{"compound": "Se₂Ti", "space_group": "P6₃mc, hexagonal", "method": "HSE06+D3(BJ)", "remark": "doubtful: it includes the strain energy of another functional's geometry", "energy difference ΔE with respect to the octahedral 1T phase [meV/atom]": 10.85}
{"compound": "PtTe2", "space_group": "P63/mmc", "method": "SCAN", "remark": "doubtful: it includes the strain energy of another functional's geometry", "energy difference ΔE with respect to the octahedral 1T phase [meV/atom]": 311.0}
{"compound": "2H-NbSe2", "space_group": "P63/mmc", "method": "RPA@r2SCAN", "remark": "doubtful: a label or description may not fit the structure that was computed", "energy difference ΔE with respect to the octahedral 1T phase [meV/atom]": -36.27}
{"compound": "S₂Ti", "space_group": "Pa3̄, cubic", "method": "PET-OMat-S (machine-learned potential)", "remark": "doubtful: it includes the strain energy of another functional's geometry", "energy difference ΔE with respect to the octahedral 1T phase [meV/atom]": 314.0}
{"compound": "PdSe2", "space_group": "C2/c", "method": "PET-OMAD-S (machine-learned potential)", "remark": "doubtful: it includes the strain energy of another functional's geometry", "energy difference ΔE with respect to the octahedral 1T phase [meV/atom]": 3.33}
{"compound": "Te₂V", "space_group": "Pa3̄, cubic", "method": "r2SCAN", "remark": "doubtful: it includes the strain energy of another functional's geometry", "energy difference ΔE with respect to the octahedral 1T phase [meV/atom]": -105.5}
{"compound": "SiTe₂", "space_group": "Pa3̄, cubic", "method": "PET-OMat-S (machine-learned potential)", "remark": "doubtful: it includes the strain energy of another functional's geometry", "energy difference ΔE with respect to the octahedral 1T phase [meV/atom]": 127.0}
{"compound": "S₂V", "space_group": "Pa3̄, cubic", "method": "PBEsol+SOC", "remark": "doubtful: it includes the strain energy of another functional's geometry", "energy difference ΔE with respect to the octahedral 1T phase [meV/atom]": 281.7}
{"compound": "2H-TaTe2", "space_group": "P63/mmc", "method": "RPA@r2SCAN", "energy difference ΔE with respect to the octahedral 1T phase [meV/atom]": -26.88}